First-principles data

Calculations on V2Se3 (R-3c, No. 167) with mBEEF yield a density of states within about 0.2 eV of the Fermi level of 0.848 states/eV per atom.
With PET-OMat-S (machine-learned potential), we obtain for Cs3SO4H (P-43m, No. 215) (uniaxial strain ε = -1% along [111]) a volume of 25 Å³/atom.
With r2SCAN, we obtain for Pd7Al (I4/mmm) a volume of 15 Å³/atom.
With DD-RSH-CAM, we obtain for LiH3NBr (P21, No. 4) (same cell size and shape as LiH3NI) a theoretical band gap of 7.7 eV.
With r2SCAN, we obtain for Nb3Ru4Ti (I4/mmm, No. 139) an elastic constant C33 of 324.1 GPa, an elastic constant C44 of 77.31 GPa, a Poisson's ratio (Hill average) of 0.348, a longitudinal speed of sound in a polycrystal of 5.992 km/s, a transverse speed of sound in a polycrystal of 2.889 km/s and an elastic Debye temperature of 388.3 K.
Calculations on double perovskite MgLa2GeO6 ((0001)-plane biaxial strain: -3%) with HSE06 yield an electron effective mass of 0.81 m_e.
With r²SCAN+D3(BJ), we obtain for C4H5N3Se (P-1, No. 2) (remark: doubtful) a lattice constant c of 6.981 Å.
With PBEsol, we obtain for MnV5Cr2 (I4/mmm) a volume of 12 Å³/atom.